Relaxed structures from a DFT study of the Ge vacancy at the 90° Shockley partial in Ge (Fd-3m)

They can include metastable forms and reference structures, such as a clean host or a free molecule. Learned potentials proposed many of the starting structures, and made any amorphous part.

The defect in the dipole's cell (Ge575), relaxed in r2SCAN:
575
Lattice="19.6666 -19.7399 -0.006 21.9507 19.7399 -0.0039 0 0 16.0607" pbc="T T T"
Ge 24.097 -13.556 0.042
Ge 26.363 -12.687 0.025
Ge 19.464 -10.274 0.002
Ge 14.805 -9.452 0.021
Ge 27.427 9.462 0.005
Ge 22.746 10.287 -0.005
Ge 29.772 10.294 0.045
Ge 15.832 12.699 0.028
Ge 22.713 12.751 0.044
Ge 18.101 13.569 0.043
Ge 21.932 -16.853 0.129
Ge 17.291 -16.014 0.112
Ge 17.186 -13.552 0.073
Ge 19.499 -12.734 0.076
Ge 12.467 -10.281 0.05
Ge 7.81 -6.942 0.063
Ge 10.145 -6.043 0.054
Ge 10.127 -3.52 0.073
Ge 33.168 -3.015 0.11
Ge 5.279 -2.865 0.123
Ge 36.935 2.884 0.122
Ge 9.029 3.031 0.117
Ge 32.091 3.531 0.074
Ge 4.534 3.731 0.108
Ge 32.083 6.054 0.057
Ge 34.417 6.955 0.068
Ge 25.026 13.573 0.056
Ge 18 16.024 0.105
Ge 24.92 16.037 0.108
Ge 20.271 16.869 0.114
Ge 39.624 -0.409 0.21
Ge 2.583 0.426 0.223
Ge 4.938 -0.404 0.279
Ge 37.27 0.423 0.274
Ge 32.725 -0.637 0.548
Ge 9.482 0.652 0.55
Ge 30.348 -0.653 1.485
Ge 11.862 0.663 1.486
Ge 16.45 -0.42 1.752
Ge 23.403 -0.402 1.811
Ge 18.808 0.415 1.81
Ge 25.763 0.428 1.751
Ge 29.76 -10.225 1.926
Ge 32.083 -7.089 1.922
Ge 18.344 -6.986 1.935
Ge 25.226 -6.984 1.922
Ge 20.675 -6.163 1.926
Ge 27.526 -6.18 1.9
Ge 20.78 -3.7 1.882
Ge 27.588 -3.74 1.863
Ge 13.739 -3.635 1.897
Ge 29.9 -3.034 1.853
Ge 16.141 -2.871 1.881
Ge 23.111 -2.854 1.872
Ge 19.099 2.868 1.876
Ge 26.079 2.877 1.884
Ge 12.303 3.046 1.857
Ge 28.483 3.644 1.895
Ge 14.618 3.744 1.865
Ge 21.432 3.711 1.888
Ge 14.674 6.187 1.909
Ge 21.543 6.174 1.936
Ge 16.975 6.995 1.932
Ge 23.874 7.001 1.949
Ge 10.108 7.101 1.933
Ge 12.42 10.236 1.933
Ge 22.951 -12.725 2.043
Ge 15.992 -10.267 2.036
Ge 22.922 -10.269 1.96
Ge 18.315 -9.445 2.011
Ge 25.208 -9.43 1.958
Ge 34.356 -6.245 2.036
Ge 13.68 -6.121 1.965
Ge 28.552 6.129 1.961
Ge 7.835 6.26 2.05
Ge 16.993 9.442 1.976
Ge 23.911 9.467 1.997
Ge 19.286 10.287 1.992
Ge 26.243 10.285 2.014
Ge 19.252 12.745 2.044
Ge 18.478 -16.837 2.131
Ge 20.768 -16.003 2.128
Ge 13.682 -13.577 2.086
Ge 20.656 -13.547 2.099
Ge 16.008 -12.74 2.08
Ge 11.325 -9.421 2.07
Ge 11.319 -6.912 2.053
Ge 6.594 -6.141 2.077
Ge 34.297 -3.812 2.105
Ge 6.511 -3.665 2.117
Ge 36.519 -2.881 2.118
Ge 8.832 -2.767 2.123
Ge 33.388 2.784 2.122
Ge 5.677 2.901 2.129
Ge 35.706 3.687 2.116
Ge 7.9 3.828 2.116
Ge 30.915 6.926 2.053
Ge 30.945 9.435 2.059
Ge 26.219 12.758 2.056
Ge 21.547 13.577 2.058
Ge 21.438 16.037 2.114
Ge 23.731 16.87 2.127
Ge 1.47 -0.401 2.228
Ge 40.737 0.438 2.21
Ge 36.161 -0.428 2.307
Ge 6.046 0.449 2.311
Ge 8.428 -0.323 2.489
Ge 33.781 0.341 2.485
Ge 12.928 -0.316 3.57
Ge 29.284 0.327 3.567
Ge 26.884 -0.41 3.734
Ge 15.328 0.415 3.738
Ge 19.93 -0.413 3.822
Ge 22.282 0.432 3.824
Ge 28.608 -9.441 3.937
Ge 21.803 -6.988 3.944
Ge 28.626 -7.022 3.913
Ge 30.943 -6.32 3.917
Ge 17.202 -6.173 3.944
Ge 24.109 -6.143 3.922
Ge 30.948 -3.918 3.887
Ge 17.295 -3.705 3.895
Ge 24.222 -3.683 3.884
Ge 19.647 -2.867 3.883
Ge 26.538 -2.856 3.862
Ge 12.567 -2.767 3.898
Ge 29.657 2.778 3.894
Ge 15.669 2.864 3.868
Ge 22.567 2.886 3.892
Ge 17.986 3.693 3.889
Ge 24.928 3.712 3.897
Ge 11.252 3.93 3.892
Ge 18.089 6.155 3.936
Ge 11.254 6.333 3.928
Ge 13.571 7.031 3.922
Ge 20.4 6.995 3.948
Ge 13.571 9.452 3.942
Ge 26.351 -12.684 4.046
Ge 26.311 -10.251 3.985
Ge 21.784 -9.456 3.958
Ge 14.853 -6.97 3.979
Ge 25.032 6.178 3.951
Ge 27.387 6.977 3.971
Ge 20.432 9.457 3.995
Ge 27.422 9.461 4.017
Ge 15.863 10.264 3.99
Ge 22.745 10.286 4.01
Ge 15.835 12.701 4.044
Ge 17.293 -15.998 4.129
Ge 17.2 -13.535 4.1
Ge 24.081 -13.548 4.068
Ge 19.507 -12.695 4.106
Ge 12.517 -10.274 4.086
Ge 19.459 -10.23 4.056
Ge 14.889 -9.45 4.08
Ge 7.809 -6.942 4.078
Ge 10.143 -6.042 4.073
Ge 10.126 -3.519 4.091
Ge 33.167 -3.014 4.125
Ge 5.275 -2.86 4.139
Ge 36.94 2.891 4.138
Ge 9.032 3.03 4.134
Ge 32.098 3.537 4.091
Ge 4.526 3.738 4.127
Ge 32.092 6.06 4.074
Ge 34.429 6.964 4.088
Ge 29.764 10.294 4.057
Ge 22.714 12.749 4.058
Ge 18.103 13.573 4.059
Ge 25.027 13.57 4.07
Ge 18.002 16.03 4.121
Ge 24.921 16.032 4.121
Ge 20.273 16.875 4.131
Ge 21.911 -16.81 4.165
Ge 39.627 -0.4 4.227
Ge 2.576 0.452 4.247
Ge 4.931 -0.397 4.296
Ge 37.272 0.429 4.29
Ge 32.726 -0.634 4.564
Ge 9.483 0.652 4.566
Ge 30.348 -0.652 5.5
Ge 11.862 0.664 5.503
Ge 16.451 -0.426 5.771
Ge 23.406 -0.396 5.825
Ge 18.809 0.41 5.828
Ge 25.764 0.43 5.766
Ge 29.759 -10.225 5.941
Ge 32.083 -7.089 5.937
Ge 18.366 -7.031 5.943
Ge 25.223 -6.984 5.935
Ge 27.525 -6.179 5.914
Ge 20.663 -6.134 5.942
Ge 20.786 -3.681 5.891
Ge 27.585 -3.74 5.879
Ge 13.74 -3.639 5.912
Ge 29.898 -3.034 5.868
Ge 16.145 -2.88 5.901
Ge 23.113 -2.846 5.886
Ge 19.099 2.865 5.894
Ge 26.08 2.879 5.898
Ge 12.303 3.046 5.875
Ge 28.483 3.644 5.908
Ge 14.617 3.749 5.884
Ge 21.432 3.709 5.905
Ge 14.675 6.191 5.927
Ge 16.976 6.996 5.949
Ge 10.108 7.1 5.947
Ge 12.421 10.235 5.948
Ge 22.856 -10.249 6.02
Ge 25.169 -9.424 5.988
Ge 13.684 -6.125 5.982
Ge 28.551 6.129 5.974
Ge 21.543 6.173 5.952
Ge 23.874 7 5.964
Ge 16.997 9.444 5.994
Ge 23.911 9.466 6.012
Ge 19.289 10.287 6.008
Ge 26.242 10.283 6.029
Ge 18.477 -16.822 6.149
Ge 13.698 -13.562 6.104
Ge 16.034 -12.717 6.114
Ge 22.915 -12.707 6.062
Ge 16.162 -10.243 6.106
Ge 11.313 -9.423 6.074
Ge 11.322 -6.913 6.066
Ge 34.357 -6.244 6.051
Ge 6.593 -6.141 6.09
Ge 34.297 -3.81 6.119
Ge 6.509 -3.665 6.131
Ge 36.52 -2.877 6.134
Ge 8.83 -2.767 6.139
Ge 33.394 2.79 6.139
Ge 5.676 2.903 6.145
Ge 35.716 3.699 6.132
Ge 7.9 3.829 6.128
Ge 7.835 6.261 6.063
Ge 30.912 6.926 6.065
Ge 30.937 9.435 6.065
Ge 19.254 12.745 6.059
Ge 26.218 12.757 6.071
Ge 21.548 13.574 6.073
Ge 21.439 16.034 6.127
Ge 23.732 16.862 6.137
Ge 20.743 -15.933 6.174
Ge 20.584 -13.427 6.208
Ge 1.468 -0.411 6.238
Ge 40.744 0.446 6.228
Ge 18.617 -9.485 6.264
Ge 36.163 -0.421 6.324
Ge 6.048 0.451 6.325
Ge 8.428 -0.324 6.504
Ge 33.783 0.343 6.502
Ge 12.929 -0.317 7.585
Ge 29.279 0.324 7.582
Ge 26.879 -0.415 7.748
Ge 19.93 -0.421 7.841
Ge 15.328 0.415 7.752
Ge 22.281 0.427 7.841
Ge 21.381 -9.513 7.87
Ge 28.604 -9.442 7.948
Ge 21.783 -7.049 7.923
Ge 28.62 -7.024 7.928
Ge 30.939 -6.322 7.932
Ge 24.092 -6.163 7.929
Ge 30.945 -3.92 7.9
Ge 17.297 -3.726 7.913
Ge 24.209 -3.698 7.895
Ge 19.646 -2.879 7.901
Ge 26.528 -2.863 7.877
Ge 12.567 -2.768 7.91
Ge 29.652 2.775 7.908
Ge 15.669 2.865 7.883
Ge 22.567 2.884 7.909
Ge 17.986 3.693 7.905
Ge 24.927 3.71 7.912
Ge 11.251 3.931 7.907
Ge 11.254 6.334 7.942
Ge 13.571 7.033 7.939
Ge 26.303 -10.254 7.991
Ge 14.857 -6.983 7.987
Ge 17.218 -6.204 7.951
Ge 18.091 6.155 7.952
Ge 25.032 6.177 7.967
Ge 20.401 6.995 7.964
Ge 27.387 6.976 7.986
Ge 13.571 9.454 7.958
Ge 20.434 9.458 8.011
Ge 27.422 9.461 8.032
Ge 15.863 10.266 8.006
Ge 22.747 10.285 8.025
Ge 17.234 -13.511 8.124
Ge 24.07 -13.542 8.073
Ge 26.345 -12.689 8.054
Ge 12.492 -10.281 8.075
Ge 14.85 -9.47 8.05
Ge 7.808 -6.942 8.092
Ge 10.143 -6.043 8.085
Ge 10.126 -3.52 8.105
Ge 33.165 -3.016 8.138
Ge 9.031 3.031 8.148
Ge 32.092 3.532 8.104
Ge 4.526 3.742 8.14
Ge 32.085 6.055 8.085
Ge 34.419 6.957 8.097
Ge 29.764 10.293 8.069
Ge 15.835 12.702 8.059
Ge 22.714 12.749 8.073
Ge 18.104 13.572 8.073
Ge 25.027 13.57 8.085
Ge 18.002 16.029 8.135
Ge 24.921 16.032 8.135
Ge 20.275 16.872 8.142
Ge 21.918 -16.836 8.153
Ge 17.308 -15.987 8.151
Ge 19.441 -12.37 8.221
Ge 5.277 -2.864 8.154
Ge 39.627 -0.402 8.239
Ge 2.579 0.435 8.249
Ge 36.945 2.905 8.155
Ge 4.935 -0.402 8.308
Ge 37.278 0.437 8.305
Ge 32.721 -0.638 8.576
Ge 9.483 0.653 8.581
Ge 30.342 -0.657 9.514
Ge 11.861 0.664 9.517
Ge 18.472 -9.731 9.779
Ge 16.452 -0.426 9.783
Ge 23.399 -0.412 9.84
Ge 18.808 0.409 9.843
Ge 25.759 0.423 9.781
Ge 22.747 -10.263 9.897
Ge 25.097 -9.439 9.948
Ge 18.379 -7.165 9.904
Ge 25.2 -6.995 9.943
Ge 20.655 -6.2 9.924
Ge 27.51 -6.189 9.927
Ge 20.773 -3.725 9.905
Ge 27.577 -3.747 9.892
Ge 13.739 -3.641 9.925
Ge 29.893 -3.039 9.882
Ge 16.143 -2.882 9.908
Ge 23.102 -2.869 9.899
Ge 19.1 2.864 9.909
Ge 26.077 2.873 9.914
Ge 12.303 3.046 9.889
Ge 28.48 3.641 9.924
Ge 14.617 3.75 9.898
Ge 21.432 3.708 9.92
Ge 14.676 6.191 9.942
Ge 29.756 -10.224 9.951
Ge 32.081 -7.088 9.952
Ge 13.682 -6.128 9.982
Ge 28.549 6.127 9.989
Ge 21.544 6.173 9.967
Ge 16.976 6.996 9.964
Ge 23.875 7 9.98
Ge 10.107 7.101 9.959
Ge 16.997 9.444 10.009
Ge 23.912 9.466 10.028
Ge 12.419 10.237 9.961
Ge 19.29 10.287 10.024
Ge 26.243 10.283 10.044
Ge 13.663 -13.592 10.121
Ge 20.607 -13.543 10.076
Ge 15.978 -12.75 10.099
Ge 22.904 -12.717 10.069
Ge 16.049 -10.281 10.055
Ge 11.311 -9.425 10.081
Ge 11.319 -6.914 10.079
Ge 34.356 -6.243 10.066
Ge 6.594 -6.143 10.105
Ge 34.296 -3.81 10.134
Ge 6.51 -3.667 10.146
Ge 36.52 -2.878 10.145
Ge 35.698 3.678 10.147
Ge 7.899 3.829 10.143
Ge 7.833 6.261 10.07
Ge 30.91 6.924 10.08
Ge 30.935 9.434 10.077
Ge 19.254 12.745 10.075
Ge 26.218 12.757 10.087
Ge 21.548 13.575 10.087
Ge 21.439 16.034 10.142
Ge 18.472 -16.844 10.163
Ge 20.755 -16.007 10.152
Ge 8.83 -2.767 10.153
Ge 40.738 0.431 10.244
Ge 33.381 2.776 10.152
Ge 5.676 2.902 10.155
Ge 23.732 16.863 10.151
Ge 1.469 -0.411 10.251
Ge 36.16 -0.423 10.333
Ge 6.046 0.45 10.339
Ge 8.427 -0.324 10.518
Ge 33.776 0.334 10.515
Ge 12.928 -0.317 11.599
Ge 29.277 0.322 11.597
Ge 26.879 -0.417 11.764
Ge 15.328 0.414 11.764
Ge 28.58 -9.443 11.942
Ge 21.79 -7.005 11.949
Ge 28.614 -7.025 11.94
Ge 17.217 -6.252 11.919
Ge 30.935 -6.324 11.945
Ge 30.943 -3.921 11.915
Ge 17.303 -3.755 11.897
Ge 24.215 -3.694 11.912
Ge 19.646 -2.892 11.909
Ge 26.531 -2.863 11.892
Ge 12.566 -2.769 11.922
Ge 19.929 -0.43 11.852
Ge 22.28 0.422 11.854
Ge 29.65 2.772 11.924
Ge 15.669 2.864 11.897
Ge 22.566 2.881 11.922
Ge 17.986 3.693 11.92
Ge 24.926 3.708 11.928
Ge 11.251 3.931 11.921
Ge 19.423 -10.287 12.007
Ge 26.27 -10.253 11.975
Ge 14.825 -9.465 12.049
Ge 21.741 -9.471 11.989
Ge 14.846 -6.986 11.992
Ge 24.098 -6.155 11.952
Ge 18.091 6.155 11.967
Ge 25.032 6.176 11.982
Ge 11.252 6.333 11.954
Ge 13.569 7.033 11.953
Ge 20.401 6.995 11.979
Ge 27.387 6.976 12.002
Ge 13.569 9.453 11.97
Ge 20.435 9.458 12.027
Ge 27.422 9.461 12.047
Ge 15.862 10.265 12.019
Ge 22.748 10.286 12.041
Ge 17.19 -13.551 12.109
Ge 24.08 -13.547 12.075
Ge 19.514 -12.745 12.127
Ge 26.349 -12.684 12.063
Ge 12.477 -10.287 12.088
Ge 7.808 -6.943 12.107
Ge 10.142 -6.042 12.098
Ge 10.125 -3.519 12.12
Ge 32.089 3.528 12.119
Ge 32.076 6.051 12.104
Ge 34.407 6.952 12.114
Ge 29.764 10.293 12.084
Ge 15.833 12.701 12.074
Ge 22.714 12.75 12.089
Ge 18.102 13.572 12.087
Ge 25.027 13.57 12.1
Ge 18 16.027 12.149
Ge 21.924 -16.848 12.164
Ge 17.286 -16.012 12.161
Ge 33.164 -3.019 12.155
Ge 5.278 -2.866 12.169
Ge 36.932 2.881 12.169
Ge 9.032 3.03 12.161
Ge 4.526 3.738 12.15
Ge 24.921 16.033 12.151
Ge 20.273 16.868 12.159
Ge 4.937 -0.406 12.322
Ge 39.623 -0.41 12.257
Ge 2.583 0.428 12.265
Ge 37.268 0.421 12.322
Ge 32.722 -0.641 12.594
Ge 9.482 0.652 12.595
Ge 30.344 -0.655 13.529
Ge 11.86 0.663 13.532
Ge 16.454 -0.438 13.786
Ge 25.761 0.425 13.797
Ge 27.52 -6.184 13.946
Ge 20.777 -3.709 13.926
Ge 27.585 -3.744 13.908
Ge 13.74 -3.641 13.936
Ge 29.897 -3.037 13.899
Ge 16.149 -2.9 13.907
Ge 23.107 -2.86 13.916
Ge 23.401 -0.407 13.857
Ge 18.809 0.404 13.854
Ge 19.1 2.861 13.921
Ge 26.077 2.874 13.929
Ge 12.301 3.046 13.904
Ge 28.479 3.641 13.939
Ge 14.615 3.749 13.912
Ge 21.433 3.708 13.934
Ge 22.901 -10.277 14.005
Ge 29.744 -10.225 13.954
Ge 18.301 -9.468 14.041
Ge 25.191 -9.435 14.005
Ge 32.078 -7.09 13.966
Ge 18.341 -7.006 13.975
Ge 25.219 -6.989 13.963
Ge 20.668 -6.173 13.96
Ge 13.68 -6.126 13.998
Ge 28.547 6.127 14.006
Ge 14.673 6.191 13.956
Ge 21.544 6.172 13.981
Ge 16.974 6.997 13.978
Ge 23.875 7 13.995
Ge 10.107 7.101 13.972
Ge 16.994 9.444 14.023
Ge 23.914 9.467 14.044
Ge 12.41 10.236 13.968
Ge 19.287 10.287 14.038
Ge 13.674 -13.583 14.13
Ge 20.658 -13.57 14.139
Ge 16.002 -12.75 14.114
Ge 22.947 -12.732 14.089
Ge 15.977 -10.276 14.076
Ge 11.304 -9.424 14.098
Ge 11.317 -6.916 14.092
Ge 34.353 -6.247 14.08
Ge 6.595 -6.143 14.121
Ge 34.295 -3.815 14.15
Ge 7.834 6.261 14.084
Ge 30.906 6.923 14.097
Ge 30.932 9.433 14.095
Ge 26.246 10.285 14.061
Ge 19.252 12.745 14.089
Ge 26.218 12.759 14.103
Ge 21.547 13.574 14.103
Ge 18.477 -16.845 14.173
Ge 20.771 -16.021 14.175
Ge 6.511 -3.668 14.162
Ge 36.518 -2.884 14.163
Ge 8.831 -2.767 14.168
Ge 33.383 2.78 14.167
Ge 5.678 2.901 14.167
Ge 35.701 3.682 14.161
Ge 7.9 3.829 14.155
Ge 21.438 16.033 14.158
Ge 23.73 16.863 14.168
Ge 1.469 -0.412 14.267
Ge 40.737 0.431 14.258
Ge 36.158 -0.432 14.353
Ge 6.046 0.448 14.353
Ge 8.427 -0.323 14.534
Ge 33.778 0.337 14.53
Ge 12.928 -0.318 15.613
Ge 29.281 0.324 15.613
Ge 26.882 -0.414 15.779
Ge 15.33 0.406 15.774
Ge 30.949 -3.918 15.932
Ge 17.29 -3.705 15.936
Ge 24.219 -3.687 15.929
Ge 19.648 -2.878 15.93
Ge 26.536 -2.859 15.908
Ge 12.569 -2.77 15.939
Ge 19.929 -0.421 15.87
Ge 22.281 0.429 15.871
Ge 29.652 2.774 15.939
Ge 15.67 2.859 15.906
Ge 22.567 2.884 15.939
Ge 17.986 3.693 15.932
Ge 24.927 3.711 15.943
Ge 11.249 3.931 15.937
Ge 26.333 -10.254 16.017
Ge 21.772 -9.448 16.013
Ge 28.621 -9.442 15.974
Ge 14.837 -6.969 16.017
Ge 21.803 -6.986 15.978
Ge 28.626 -7.023 15.958
Ge 30.941 -6.32 15.963
Ge 17.188 -6.17 15.98
Ge 24.113 -6.147 15.969
Ge 18.09 6.154 15.98
Ge 25.032 6.178 15.998
Ge 11.249 6.334 15.971
Ge 13.567 7.032 15.968
Ge 20.4 6.996 15.993
Ge 27.387 6.978 16.018
Ge 13.56 9.452 15.983
Ge 20.433 9.459 16.04
Ge 15.855 10.264 16.033
